DFT results

r²SCAN predicts that an YMgZn(10-11) slab (P-62m, no. 189) has a surface energy of 1.2 J/m².

LDA gives a Hf3Fe2Si3(001) slab (Cmcm, no. 63) (non-spin-polarized) a surface energy of 2.5 J/m².

r²SCAN gives a Ni4Si5(10-12) slab (P63/mmc, no. 194) (non-spin-polarized) a surface energy of 1.6 J/m².

r2SCAN+rVV10 gives a hcp elemental cadmium(0001) slab (P63/mmc, no. 194) a surface energy of 0.5 J/m². Experimentally, Cd (phase not stated) has a mean surface energy of 0.67 J/m² (573 K).

r²SCAN predicts that a Mn2CoAl(100) slab (F-43m, no. 216) has a surface energy of 2.2 J/m².

r²SCAN gives a Be8Sn8BiAs12P3(20-3) slab (C2, no. 5) a surface energy of 0.8 J/m².

r2SCAN+rVV10 gives an In2TeSe4(110) slab (I4/m, no. 87) a surface energy of 0.4 J/m².

r²SCAN predicts that a D03 Fe3Ga(331) slab has a surface energy of 2.0 J/m².